crystal & symmetry & system & method & remark & bulk modulus [GPa] & expt. \\
\hline
Ga2AlAs3 & P3m1 & - & MACE-MPA-0 (machine-learned potential) & - & 71 & - \\
Cu (copper) & No. 225 & - & SCAN & - & 169 & bulk modulus 140 GPa (fcc) \\
ordered Mg0.5Zn0.5O & No. 166 & - & MACE-MPA-0 (machine-learned potential) & - & 161 & - \\
In4PAs3 & R3m & - & MACE-MPA-0 (machine-learned potential) & - & 56 & - \\
AlB2-type zirconium boride & No. 191 & - & GGA-PBEsol & - & 251 & bulk modulus 215 GPa (AlB2 type) \\
PbSi2 & No. 156 & - & GGA-PBEsol & - & 57 & - \\
hexagonal YGaO3 & No. 185 & - & GGA-PBEsol & - & 169 & - \\
B4N3P & P-43m & - & optB88-vdW & - & 278 & - \\
HfMoN2 & No. 164 & - & RPBE & - & 268 & - \\
CoCu & No. 129 & - & PET-OMat-S (machine-learned potential) & - & 162 & - \\
Al3PAs2 & No. 44 & - & GGA-PBE & - & 72 & - \\
vacancy-ordered double perovskite rubidium hexachlorotitanate(IV) & No. 225 & - & GGA-PBEsol & - & 14 & - \\
ordered Ga0.4Al0.6As & No. 160 & - & GGA-PBEsol & - & 71 & - \\
Ti3Mo3C4Si2 & No. 156 & - & SevenNet-l3i5 (machine-learned potential) & - & 214 & - \\
KInF4 (potassium tetrafluoroindate) & No. 140 & - & SevenNet-0 (machine-learned potential) & doubtful & 71 & - \\
Zr2WMoN4 & No. 8 & - & PET-OMAD-S (machine-learned potential) & - & 282 & - \\
ordered EuS0.5Te0.5 & No. 123 & - & MACE-MPA-0 (machine-learned potential) & - & 42 & - \\
VB2 (vanadium diboride) & No. 191 & same cell size and shape as TaB2 & GGA-PBEsol & - & 147 & unstrained VB2 (P6/mmm): bulk modulus 286 GPa \\
Zn2GaAl3O8 & Cm & - & SevenNet-l3i5 (machine-learned potential) & - & 184 & - \\
Fe4PtPdNi2 & No. 25 & - & EAM (force field) & - & 155 & - \\
ordered InP0.5Sb0.5 & No. 115 & - & PET-OMAD-S (machine-learned potential) & - & 61 & - \\
ordered PbS0.5Se0.5 & No. 166 & - & GGA-PBEsol & - & 57 & - \\
SnCSi14 & P-42m & - & PET-OMat-S (machine-learned potential) & - & 89 & - \\
Al2AsSb & P-4m2 & - & GGA-PBEsol & - & 62 & - \\
W2C (tungsten hemicarbide) & No. 58 & - & GGA-PBEsol & - & 356 & - \\
Al5NP3As & No. 44 & - & GFN1-xTB (tight binding) & - & 72 & - \\
ordered GaTe0.5Se0.5 & No. 187 & - & PBE+D3(BJ) & - & 30 & - \\
ScGa2AlO6 & R3 & - & SevenNet-l3i5 (machine-learned potential) & - & 192 & - \\
ordered Sn0.125Si0.875 & No. 215 & - & r²SCAN & - & 87 & - \\
Zn2HfGeO6 & R3 & - & MACE-MPA-0 (machine-learned potential) & - & 165 & - \\
NaCl-type potassium bromide & - & - & r²SCAN & - & 16 & bulk modulus 15 GPa (adiabatic) \\
Ru2Ir5Co5 & No. 156 & - & PET-OMat-S (machine-learned potential) & - & 241 & - \\